Simulation summary

crystal	symmetry	theory	remark	formation energy [eV atom⁻¹]
BaAu3Si	Pm-3m	HSE06 hybrid DFT	doubtful: it includes the strain energy of another functional's geometry	-0.46
VZn3Cu2	P4/mmm	MS-PBEl	-	-0.09
TaTi5C4Si2	P3m1	SCAN	doubtful: it includes the strain energy of another functional's geometry	-0.90
CsMgBeCl5	P1	DFT-LDA	doubtful: it includes the strain energy of another functional's geometry	-1.90